crystal; case; theory; mean Bader charge on Nb atoms [e]; mean Bader charge on Hf atoms [e]; mean Bader charge on Zr atoms [e]; mean Bader charge on Ba atoms [e]; mean Bader charge on O atoms [e]
polar orthorhombic (Pca21) Hf0.5Zr0.5O2 with Ba on 6.25% of the cation sites and Nb on 12.5% of the cation sites; stress-free, one quasi-random Hf13Zr13Nb4Ba2O64 cell; r2SCAN+rVV10; 2.87; 2.72; 2.68; 1.53; -1.33